RPBE-D3//r2SCAN+rVV10 predicts that NF2 on hydroxylated α-cristobalite SiO2(101) with 4.9 Q3 silanols per nm² (coverage 0.61 per nm², intact) (remark: the same calculation in r2SCAN+rVV10 missed its lab check; at best metastable, as a reacted form is lower in r2SCAN+rVV10) has an adsorption energy E_ads (negative = exothermic) of -0.09 eV. CCSD(T)-corrected RPA+rSE//r2SCAN+rVV10 gives ZrCl4 adsorbed on silicon (100)-(2×1) terminated with one H per dimer atom (coverage 0.85 per nm², intact) (remark: not checked against measurements) an adsorption energy E_ads (negative = exothermic) of -0.53 eV. RPBE-D3//r2SCAN+rVV10 gives GaEt3 adsorbed on amorphous Si3N4 with 4.3 NH2 and 4.3 NH per nm² (coverage 0.86 per nm², intact) (remark: not checked against measurements; one small patch, and a learned potential made the glass; the surface is metastable, as it has a lower form) an adsorption energy E_ads (negative = exothermic) of -1.23 eV. r2SCAN+rVV10 gives SiH3(NiPr2) adsorbed on bare Ge(100), with buckled dimers (p(2×2)) (coverage 0.78 per nm², intact) (remark: this method missed its lab check) an adsorption energy E_ads (negative = exothermic) of -0.99 eV.